DFT results

clean Ru(0001) surface, reaction IiPr → C9H15N2* + H* (by C-H scission; IiPr = 1,3-diisopropylimidazol-2-ylidene), surface cell area 1.01 nm²; r²SCAN+rVV10 (remark: crowded by its periodic images); C–H separation at the saddle point for the bond that breaks 1.54 Å; lower limit on the imaginary-mode wavenumber at the TS 1042 cm^-1; zero-point energy difference between the transition state and the separated reactants -0.27 eV